Computed values

| crystal | symmetry | theory | surface energy [J/m²] |
|---|---|---|---|
| Th3Si2 (201) surface | #127 | DFT-PBE | 1.26 |